Simulation summary

MoO$_{3}$/ZrNCl heterobilayer by HSE06 with r2SCAN's spin-orbit shift (remark: unreliable, as it has next to no gap) => calculated band gap E$_{g}$ of ZrNCl 2.88 eV, calculated band gap E$_{g}$ of MoO$_{3}$ 3.04 eV
trigonal MgBr$_{2}$(0001)/orthorhombic FeSe$_{2}$(001) by r2SCAN+rVV10 => work of separation W$_{sep}$ 0.217 J m-2, shortest interatomic distance across the interface 3.49 Å, interfacial dipole shift -0.182 eV
amorphous SiO2/HfO2 with an oxide layer of 75% Po and 25% Lu by DFT (r2SCAN) (remark: a learned potential made the glass) => additional thickness 2.98 Å, energy per cation relative to the crystalline oxide -0.031 eV
tetragonal Nb$_{5}$Se$_{4}$(100) contact to cubic ZnSe(110) by r2SCAN+rVV10 with HSE06 band edges (remark: this method failed a lab check: a barrier's change between two metals on one substrate) => n-type barrier height 0.464 eV, p-type barrier height 1.88 eV
P-3m1 MgO2H2(0001) on Fm-3m Mg2Sn(111) by r2SCAN+rVV10 => work of separation W$_{sep}$ 0.514 J m-2, shortest interatomic distance across the interface 2.12 Å, interfacial dipole shift -2.91 eV
P63/mmc Pm(0001) on R-3m MgAl2Se4(0001) by r2SCAN+rVV10 (remark: this method failed a lab check: work of separation) => work of separation W$_{sep}$ 1.18 J m-2
1L PtSe$_{2}$/NiSi$_{2}$(110) interface by r2SCAN+rVV10 with HSE06 band edges (remark: this method failed a lab check: a barrier's change between two contacts, against spectra) => n-type barrier height 0.792 eV, p-type barrier height 0.949 eV
hexagonal Hf$_{6}$PtSb$_{2}$ (20$\bar{2}$1) (No. 189) by DFT (r2SCAN) => specific surface energy 1.81 J m-2
cubic Sc$_{3}$SnN (No. 221) by DFT (r2SCAN) => magnetic moment 0.00 μB/atom
cubic NaF(100)/trigonal SrMg$_{2}$As$_{2}$(0001) by r2SCAN+rVV10 => work of separation W$_{sep}$ 0.486 J m-2, shortest interatomic distance across the interface 2.03 Å, interfacial dipole shift -1.77 eV
fcc La (No. 225) by DFT (r2SCAN) => magnetic moment 0.00 μB/atom
hexagonal Sc$_{6}$CoTe$_{2}$ (No. 189) by DFT (r2SCAN) => magnetic moment 0.00 μB/atom